Computed values

PdCoO2(0001) [R-3m]/CaCd2P2(0001) [P-3m1] by r2SCAN+rVV10 → shortest interatomic distance across the interface 2.35 Å, interfacial dipole energy 1.50 eV
titanium trialuminide (112) [I4/mmm]/AuSn(0001) [P63/mmc] by r2SCAN+rVV10 → shortest interatomic distance across the interface 2.42 Å
Fm-3m YSb(100) on F-43m AlSb(100) by r2SCAN+rVV10 → shortest interatomic distance across the interface 2.91 Å, interfacial dipole energy -1.03 eV
titanium monosilicide (210) [Pnma]/alumina(01-12) [R-3c] by r2SCAN+rVV10 → shortest interatomic distance across the interface 2.09 Å, interfacial dipole energy 0.93 eV
P63/m Nb3Se4(10-10) on P63/mmc NiSb(0001) by r2SCAN+rVV10 → shortest interatomic distance across the interface 2.37 Å, contact potential difference (CPD) -0.99 eV
FeCo(110) [Pm-3m]/AlInAs2(100) [P-4m2] [zincblende (110)] by r2SCAN+rVV10 → shortest interatomic distance across the interface 2.36 Å, interfacial dipole energy 0.57 eV
R-3m Pt3Te4(0001) on P21/m HfS3(001) by r2SCAN+rVV10 → shortest interatomic distance across the interface 3.66 Å, interfacial dipole energy -0.02 eV
actinium dihydride (110) [Fm-3m]/zinc orthostannate (010) [Imma] [spinel (110)] by r2SCAN+rVV10 → shortest interatomic distance across the interface 2.17 Å, interfacial dipole energy -3.07 eV
BaNbO3(100) [Pm-3m]/cesium azide (110) [I4/mcm] by r2SCAN+rVV10 → shortest interatomic distance across the interface 2.17 Å, interfacial dipole energy 2.79 eV
platinum manganese (001) [P4/mmm]/TiAlN2(001) [P4/mmm] [rock salt (100)] by r2SCAN+rVV10 → shortest interatomic distance across the interface 2.09 Å
lanthanum hexaboride (111) [Pm-3m]/CaPdF6(01-12) [R-3] by r2SCAN+rVV10 → shortest interatomic distance across the interface 1.43 Å, interfacial dipole energy -2.95 eV
Ag3Sn(001) [Pmmn]/CdZnTe2(001) [P-4m2] [zincblende (100)] by r2SCAN+rVV10 → shortest interatomic distance across the interface 2.62 Å, interfacial dipole energy -0.15 eV
Pm-3m CuAu3(110) on Fd-3m MgAl2O4(110) by r2SCAN+rVV10 → shortest interatomic distance across the interface 1.88 Å, interfacial dipole energy 0.23 eV
Ti3AlC(100) [Pm-3m]/silicon nitride (10-10) [P63/m] by r2SCAN+rVV10 → shortest interatomic distance across the interface 1.84 Å, interfacial dipole energy -0.59 eV
titanium aluminum carbide 312 (0001) [P63/mmc]/gallium nitride (111)A [F-43m] by r2SCAN+rVV10 → shortest interatomic distance across the interface 1.97 Å, interfacial dipole energy -1.41 eV
titanium carbide (100) [Fm-3m]/scandium vanadate (110) [I41/amd] by r2SCAN+rVV10 → shortest interatomic distance across the interface 1.79 Å, interfacial dipole energy -0.45 eV
Ti2GaC(0001) [P63/mmc]/aluminum nitride (0001)A [P63mc] by r2SCAN+rVV10 → shortest interatomic distance across the interface 1.96 Å, interfacial dipole energy -0.65 eV
P63/mmc Nb2AlC(0001) on P63/mmc MoTe2(0001) by r2SCAN+rVV10 → shortest interatomic distance across the interface 2.85 Å, interfacial dipole energy 0.52 eV
SrPd5(10-10) [P6/mmm]/rubidium bromide (100) [Fm-3m] by r2SCAN+rVV10 → shortest interatomic distance across the interface 2.60 Å, interfacial dipole energy 1.88 eV
TmMg(100) [Pm-3m]/silicon nitride (10-10) [P31c] by r2SCAN+rVV10 → shortest interatomic distance across the interface 2.15 Å, interfacial dipole energy -1.44 eV
nickel monosilicide (111) [Pnma]/zirconia(111) [Fm-3m] by r2SCAN+rVV10 → shortest interatomic distance across the interface 1.71 Å, interfacial dipole energy 0.62 eV
zirconium disilicide (001) [Cmcm]/ScPtSb(110) [F-43m] by r2SCAN+rVV10 → shortest interatomic distance across the interface 2.38 Å, interfacial dipole energy 0.49 eV
Ti5Te4(100) [I4/m]/LaCuO2(11-20) [R-3m] by r2SCAN+rVV10 → shortest interatomic distance across the interface 1.88 Å, interfacial dipole energy 1.88 eV
LiPd(10-11) [P-6m2]/CaGa4O7(100) [C2/c] by r2SCAN+rVV10 → shortest interatomic distance across the interface 1.86 Å, interfacial dipole energy -0.57 eV